DFT results

Ba4Au3In [No. 25]
functional: r2SCAN
remark: metallic, and in good metals electrons carry most of the heat
Pugh's ratio B/G: 2.63
longitudinal elastic wave velocity (vl): 2.46 km/s
transverse elastic wave velocity vt: 1.23 km/s
Debye-averaged speed of sound: 1.38 km/s
ΘD: 125 K
κph,min: 0.25 W/mK

Sr3AcSb2N [No. 71]
functional: r²SCAN+rVV10
energy offset between the first and second valence bands: 0.33 eV

CrNi5As [No. 123]
functional: r2SCAN
d ln μ/d ln V of the magnetic moment μ: 0.65
bulk modulus: 184 GPa

La2NiPt4Ga3 [No. 115]
functional: r2SCAN
plasma energy: 3.31 eV
Fermi-surface rms average of vF: 3.97 ×10⁵ m/s
electrical resistivity times electron MFP: 18.9 ×10⁻¹⁶ Ω m²
minimum unscreened plasma frequency: 2.51 eV
largest intraband plasma frequency: 3.65 eV
resistivity scaling figure of merit ρλ for the best axis: 15.6 ×10⁻¹⁶ Ω m²

C12H8CuI2N2O4 [P21/c]
functional: r²SCAN+rVV10 shifted to the HSE06 gap
n(589 nm) at 27° from c: 1.71
b-axis refractive index at 589 nm: 1.78
refractive index for 589 nm light polarised at an angle of 52° to the a-axis: 2.05

TiW2Mn [P4/nmm]
functional: r2SCAN
C11: 380 GPa
C12: 215 GPa
C13: 169 GPa
C33: 421 GPa
C44: 89.4 GPa
C66: 118 GPa

Ti6ZnAl2 [C2/m]
functional: r2SCAN
zinc electric field gradient (Vzz): 2.90 ×10²¹ V/m²
EFG asymmetry (Zn): 0.80
magnitude of e²qQ/h at the Zn site: 8.55 MHz
highest-frequency Zn NQR line: 2.34 MHz
aluminum electric field gradient (Vzz): -1.01 ×10²¹ V/m²
EFG asymmetry (Al): 0.57

Nb5Mo4Pt [No. 123]
functional: r2SCAN
volume-normalized absorption cross section of a small nanosphere in water (400–700 nm): 11 μm²/μm³
volume-normalized absorption cross section of a small nanosphere in water (700–1350 nm): 2.9 μm²/μm³

C14H13NO4 [No. 7]
functional: r²SCAN+rVV10 shifted to the HSE06 gap
static index of refraction (electronic only): 1.77
high-frequency relative permittivity: 3.14
n(589 nm): 1.83
long-wavelength Δn: 0.353
Δn at 589 nm: 0.414
V-number: 18

La4Pt3Ga [No. 25]
functional: r2SCAN
gallium electric field gradient (Vzz): 3.67 ×10²¹ V/m²
EFG asymmetry (Ga): 0.80
magnitude of e²qQ/h at the Ga site: 15.2 MHz
highest-frequency Ga NQR line: 8.37 MHz

Mg3Ag4Ga [No. 166]
functional: r2SCAN
real relative permittivity (n² − k²) at 633 nm: -7.4
imaginary relative permittivity (2nk) at 633 nm: 22

ScNi4Ag [No. 216]
functional: r2SCAN
real relative permittivity (n² − k²) at 633 nm: -12
imaginary relative permittivity (2nk) at 633 nm: 20

Cr5As [No. 12]
functional: r2SCAN
net magnetization: 0.00 μB per atom

LaMg11Ag [No. 12]
functional: r2SCAN
ρλ along the worst axis: 28.5 ×10⁻¹⁶ Ω m²

LiRhCd2 [No. 225]
functional: r2SCAN
Rh 4d orbital occupancy per atom: 8.9
normalized first moment of the occupied Rh 4d projected density of states about EF: -1.78 eV
Cd 4d orbital occupancy per atom: 10
normalized first moment of the occupied Cd 4d projected density of states about EF: -8.91 eV

YPtAg [No. 2]
functional: r2SCAN
Y 4d contribution to N(EF) in states per eV per Y atom: 0.64
Pt 5d contribution to N(EF) in states per eV per Pt atom: 0.13
Ag 4d contribution to N(EF) in states per eV per Ag atom: 0.026